Si diffusion along the Σ13 (510)[001] symmetric tilt grain boundary in fcc Al by DFT (r2SCAN) (remark: this method missed its lab check) → migration barrier of the pair of substitutional Si and a vacancy on Al sites (along [001]) 0.51 eV, migration barrier of the pair of substitutional Si and a vacancy on Al sites (along [1-50]) 1.27 eV